Computed values

Within rev-vdW-DF2//r2SCAN+rVV10, the reaction O-H* + LaCp3 → O-La(C5H5)2* + CpH (first ligand exchange) on low-cristobalite SiO2(101) carrying 4.9 single (Q³) SiOH groups per 100 Å² (simulation cell of area 1.63 nm²) (remark: r2SCAN+rVV10 missed its lab check on barriers; the path ends above the lowest product, and the step's own rise may be far lower) is found to have an overall Ea (max. rise from any state to a later state, incl. desorption) of 1.18 eV.